Simulation summary

formula & symmetry & case & functional & remark & result \\
\hline
CuAl2 & I4/mcm & interstitial H next to a vacancy of Al & r2SCAN + defect scattering theory & not checked against measurements & residual resistivity in the dilute limit (averaged over directions) 8.16 μΩ cm per at.%; residual resistivity in the dilute limit (along a) 8.62 μΩ cm per at.%; residual resistivity in the dilute limit (along c) 7.22 μΩ cm per at.% \\
Al6Re & Cmcm & off-center Cl on Al's site, the 8g Al site & RPBE + defect scattering theory & not checked against measurements; only the initial slope, as a whole at.% may add far less & residual resistivity in the dilute limit (averaged over directions) 99.7 μΩ cm per at.% \\